| crystal | system | theory | remark | result |
|---|---|---|---|---|
| (101) face of alpha-cristobalite SiO2 carrying 4.9 hydroxyls per square nanometre as single silanols | Cl atom (bonded to Sn; 1.4 Å above the adsorbate-free surface's top heavy atom; one of 3 alike) of intact adsorbed SnCl4, areal coverage of 0.61 per square nanometer | r2SCAN+rVV10 | - | internuclear distance of the chlorine-tin bond 2.33 Å |
| gaseous MoCpMe(CO)3 | name: tricarbonyl(cyclopentadienyl)(methyl)molybdenum | ωB97M-V//ωB97X-D3(BJ) | not checked against measurements | vertical IP 7.65 eV; adiabatic ionization energy (AIE) 7.21 eV; EA_ad (rearranged anion structure) 0.76 eV |